Calculated properties

## rock-salt magnesium sulfide
DD-RSH-CAM results
calculated smallest direct gap: 5.237 eV

## W<sub>2</sub>C<sub>3</sub> (space group P6<sub>3</sub>/mmc)
vdW-DF-cx results
energy of formation: 0.4 eV/atom